First-principles data

r²SCAN+U and HSE06 gives YBiFe2O6 (R3) an ω_LO,max of 664 cm^-1.
DFT (r2SCAN) gives strontium dysprosium rhodium oxide (Sr3DyRhO6) (R-3c) (at 300 kelvin) a κ_L of 5.3 W/m·K, an isotope-pure lattice thermal conductivity (LTC) of 5.4 W/m·K, a lattice thermal conductivity at a grain size of 100 nm of 3.8 W/m·K, a lattice component of thermal diffusivity of 2.2 mm²/s, a C_V of 2.43 MJ/(m³ K) and a heat-capacity-weighted anharmonic linewidth (% of frequency) of 1.7.
r²SCAN + SOC gives 2H-AgInO2 (remark: The undoped crystal's own electrons and holes change the coefficient by 10 μV/K or more up to 10¹⁸ per cm³ at 600 K and up to 10¹⁹ at 900 K, and the second set's often at heavier doping and lower temperature too. Those values, of which some even have their sign reversed, hang on the gap, and on giving electrons and holes the same relaxation time. r2SCAN usually makes a gap too narrow. HSE06 gives these bands a gap of 1.64 eV) an undoped Seebeck coefficient at 600 K of -370 μV K⁻¹ and an undoped Seebeck coefficient at 900 K of -231 μV K⁻¹.
r²SCAN + SOC gives positive charge carriers (holes) in yttrium indium oxide (Y3InO6) (Cmc21) a thermopower S with 1e+18 carriers/cm³ at 600 K of 787 μV K⁻¹, a thermopower S with 1e+19 carriers/cm³ at 600 K of 588 μV K⁻¹, a thermopower S with 1e+20 carriers/cm³ at 600 K of 390 μV K⁻¹ and a thermopower S with 1e+21 carriers/cm³ at 600 K of 194 μV K⁻¹.
HSE06 + SOC gives free carriers (electrons) in ClHg2P3 (C2/c) a thermopower S with 1e+18 carriers/cm³ at 900 K of -574 μV K⁻¹, a thermopower S with 1e+19 carriers/cm³ at 900 K of -378 μV K⁻¹, a thermopower S with 1e+20 carriers/cm³ at 900 K of -196 μV K⁻¹ and a thermopower S with 1e+21 carriers/cm³ at 900 K of -90 μV K⁻¹.
DFT (r2SCAN) gives AsCo2LaN (Cmcm) (remark: In frozen waves, with the same functional and other k-points, the mode nearest to the one at 474 cm⁻¹ lies at 494, so that frequency is doubtful) a percentage lattice strain Δa/a at 1% volume dilatation of 0.26, a percentage b-axis strain at 1% volumetric strain of 0.32 and a percent c-axis strain at 1% volumetric strain of 0.41.
HSE06 + SOC gives positive charge carriers (holes) in mercury beryllium sulfide (HgBeS2) (I-42d) a thermopower S with 1e+18 carriers/cm³ at 300 K of 538 μV K⁻¹, a thermopower S with 1e+19 carriers/cm³ at 300 K of 347 μV K⁻¹, a thermopower S with 1e+20 carriers/cm³ at 300 K of 189 μV K⁻¹ and a thermopower S with 1e+21 carriers/cm³ at 300 K of 80 μV K⁻¹.
DFT (r2SCAN) gives B3Ca4LaO10 (Cm) a maximum Pockels coefficient r_max of 2.46 pm/V, a maximum n³r of 13.2 pm/V and a maximum electro-optic figure of merit n³r/ε (ε along the field) of 1.26 pm/V.
DFT (r2SCAN) predicts that InO6SbZn2 (R3) has a Zn RMS displacement per axis at 0 K of 0.043 Å, an In RMS displacement per axis at 0 K of 0.032 Å, a Sb RMS displacement per axis at 0 K of 0.029 Å and an O RMS displacement per axis at 0 K of 0.055 Å.
r²SCAN+U and HSE06 predicts that indium vanadium oxide (InV2O6) (P-1) has an ω_LO,max of 940 cm^-1.
DFT (r2SCAN) gives Ca4SeS3 (P2/c) a maximum phonon frequency of 334 cm^-1, a highest longitudinal-optic mode frequency at the Brillouin zone centre of 334 cm^-1, an average phonon frequency of 188 cm^-1, a Debye temperature θ_D from the average phonon frequency of 360 K, a maximum phonon gap width Δω_max of 0 cm^-1 and an energy of zero-point lattice vibrations of 34.9 meV per atom.
hybrid DFT (HSE06) gives AsO5Ta (P4/n) an electronic dielectric constant of 3.79, a refractive index n of 1.95, an optical birefringence of 0.034, a normal-incidence reflectivity from ε_∞ of 0.103 and an electronic polarizability of 9.97 Å³ per formula unit.